Calculated properties

SevenNet-l3i5 (machine-learned potential) gives cassiterite (SnO2) an energy relative to the Pnma structure of -137.3 meV/atom.
DFT (PBEsol) gives Ag2Cu5Al [I4/mmm] a density of states within about 0.2 eV of the Fermi level of 0.265 states/eV per atom, a shear modulus (Hill average) of 54.41 GPa, a Young's modulus (Hill average) of 145.0 GPa, an elastic constant C11 of 228.6 GPa, an elastic constant C12 of 75.38 GPa and an elastic constant C13 of 127.5 GPa.
DFT-LDA predicts that ordered Cd0.75Hg0.25S0.5Te0.5 [P3m1] has a formation energy of -0.40 eV/atom.
OFR2 predicts that Ni2Ag2SnSb [P4mm] (remark: doubtful) has a density of states within about 0.2 eV of the Fermi level of 0.440 states/eV per atom.
SevenNet-l3i5 (machine-learned potential) predicts that ZnZrIrNi [F-43m] has a shear modulus (Hill average) of 15.79 GPa, a Young's modulus (Hill average) of 45.93 GPa, an elastic constant C11 of 170.7 GPa, an elastic constant C12 of 164.8 GPa, an elastic constant C44 of 39.61 GPa and a Poisson's ratio (Hill average) of 0.454.
PBEsol on HSE06 bands + SOC gives LiInS2 [R-3m] (remark: doubtful) an electron mobility at 300 K (mean over directions) of 60.80 cm²/(V s), an electron mobility at 300 K (in the basal plane) of 66.19 cm²/(V s), an electron mobility at 300 K (along c) of 50.02 cm²/(V s), a hole mobility at 300 K (mean over directions) of 14.17 cm²/(V s), a hole mobility at 300 K (in the basal plane) of 16.81 cm²/(V s) and a hole mobility at 300 K (along c) of 8.884 cm²/(V s).
TPSS predicts that VZn3 [P63/mmc] has a density of states within about 0.2 eV of the Fermi level of 0.418 states/eV per atom and a largest spin moment on one atom of 0.926 μB.
DFT (PBEsol) predicts that AgIrS2 [P-3m1] (on the lattice of NaIrS2) (remark: without LO-TO splitting) has a highest zone-center phonon of 316 cm-1.
MS1 gives BeCuAgSnTe4 [I-4] a formation energy of -0.19 eV/atom.
r2SCAN+rVV10 predicts that CaCoF6 [R-3m] has a magnetic moment of 0.62 μB/atom.
HSE06 hybrid DFT gives Hf2SiC [P63/mmc] a lowest optical phonon at the zone centre (negative if imaginary) of 64.79 cm⁻¹.
DFT (PBEsol) gives Zn4Si [Cmmm] a computed band gap of 0.00 eV.
r2SCAN meta-GGA gives Lu2AsBi [R-3m] (+2.4% biaxial strain in the (0001) plane) a volume of 26.8 Å³/atom.
r2SCAN meta-GGA gives ordered LiAl0.5Ga0.5I4 [C2] (-0.75% uniaxial strain along [001]) an energy relative to the unstrained cell of 0.042 meV/atom and a uniaxial stress, positive in tension of -0.045 GPa.
HSE06 hybrid DFT predicts that ordered Ga0.5Al0.5As0.5Sb0.5 [Pmc21] (+0.5% biaxial strain in the (100) plane) has a volume of 26.1 Å³/atom.
r2SCAN meta-GGA gives L10 PtPd [P4/mmm] a volume of 15.1 Å³/atom.
PET-OMAD-S (machine-learned potential) gives PdAu7 [Fm-3m] a longitudinal speed of sound in a polycrystal of 3.305 km/s, a transverse speed of sound in a polycrystal of 1.198 km/s and an elastic Debye temperature of 158.8 K.
r2SCAN+SOC gives NaMoCl6 [R-3] (+3% uniaxial strain along [0001]) a magnetic moment of 0.12 μB/atom.
DFT (PBEsol) predicts that VMo [Pm-3m] (1 + 1 superlattice) (remark: doubtful: two programs disagree under PBEsol) has an electron-phonon coupling constant λ of 0.304.
HSE06 hybrid DFT predicts that SrZn2F6 [P-31m] (-2% uniaxial strain along [1-100]) has a computed band gap of 7.14 eV.
SevenNet-l3i5 (machine-learned potential) gives BaCdPt2Ga [I-4m2] a volume of 23.2 Å³/atom.
DFT (PBEsol) gives SrCo2Al9 [P6/mmm] a volume of 17.2 Å³/atom.
DFT (PBEsol) gives Al6NP5 [P3m1] (remark: without LO-TO splitting) a highest zone-center phonon of 688 cm-1.
r2SCAN meta-GGA gives Cs2NaInI4 [P2/m] (+3% biaxial strain in the (001) plane) a lowest optical phonon at the zone centre (negative if imaginary) of 11.71 cm⁻¹, a mean electronic relative permittivity of 3.343 and a long-wavelength refractive index (mean over directions) of 1.829.